Simulation summary

orthorhombic HfTcSi₂ (Pbam); r2SCAN; enthalpy of formation: -0.72 eV atom⁻¹
Ir5Au2Ga5 (P4mm); r2SCAN; enthalpy of formation: -0.30 eV atom⁻¹
trigonal Lu₂Zn₆Th₂O₆S₇ (P3m1); r2SCAN; enthalpy of formation: -2.29 eV atom⁻¹
Sr4AlTi3O12 (Im-3m); r2SCAN; enthalpy of formation: -3.30 eV atom⁻¹